Computed values

At the r2SCAN+rVV10 level, a neutral zinc-site vacancy in Ca2Cu3Zn (Fmmm) (simulation box of 36 atoms) shows an electronic DOS in a window of about ±0.4 eV centered on the Fermi energy of 0.437 states/eV per atom.
At the vdW-DF-cx level, CoNi2Au6Ga6 (R3) shows an electronic DOS in a window of about ±0.4 eV centered on the Fermi energy of 0.496 states/eV per atom.
According to optB88-vdW, arsenic replacing selenium (site 6 of 6) in TiMo2Se6 (P3m1) (substituted fraction x = 1/24) has an electronic DOS in a window of about ±0.4 eV centered on the Fermi energy of 0.327 states/eV per atom.
According to WC, Ti2PdSiGe (Pmc21) has an electronic DOS in a window of about ±0.4 eV centered on the Fermi energy of 0.643 states/eV per atom.
At the r²SCAN level, arsenic replacing phosphorus in FePdP (P4/nmm) (substituted fraction x = 1/8) (remark: doubtful: the cells may be in different spin or electronic states, so their differences needn't come from the stated change) shows an electronic DOS in a window of about ±0.4 eV centered on the Fermi energy of 0.560 states/eV per atom.
At the r2SCAN+SOC level, Pd5Au2Ag (Pbam) shows an electronic DOS in a window of about ±0.4 eV centered on the Fermi energy of 1.016 states/eV per atom.
According to r²SCAN, a neutral germanium-site vacancy in Cu3Ge (P63/mmc) (simulation box of 24 atoms) has an electronic DOS in a window of about ±0.4 eV centered on the Fermi energy of 0.256 states/eV per atom.
At the r²SCAN level, ScFe6Ge4 (R-3m) (remark: not the ground state) shows an electronic DOS in a window of about ±0.4 eV centered on the Fermi energy of 0.486 states/eV per atom, a spin polarization P close to the Fermi level of -20.89 % and a highest spin magnetic moment among all atomic sites of 2.773 μ_B.